First-principles data

amorphous Ta53Nb39Hf8 oxide by r²SCAN+rVV10 (remark: a learned potential made the glass) -> density 6.034 g/cm³, Young's modulus 81.7 GPa, mean coordination of the cations 5.61, mean bond length 1.967 Å, formation energy -3.00 eV/atom
glassy WO3/Ga2O3-doped SnO2 (12.1 mol% WO3 and 9.9 mol% Ga2O3) by r²SCAN+rVV10 (remark: a learned potential made the glass) -> density 6.503 g/cm³, Young's modulus 122 GPa, mean coordination of the cations 5.67, mean bond length 2.024 Å, formation energy -1.84 eV/atom
glassy As10Ge9Se81 by r²SCAN+rVV10 (remark: a learned potential made the glass) -> density 4.259 g/cm³, Young's modulus 13.4 GPa, mean coordination 2.27, mean bond length 2.384 Å, formation energy -0.0188 eV/atom
amorphous La39Sc34Hf27 oxynitride with 11% N by r²SCAN+rVV10 (remark: a learned potential made the glass) -> density 6.329 g/cm³, Young's modulus 104 GPa, mean coordination of the cations 6.00, mean bond length 2.262 Å, formation energy -3.49 eV/atom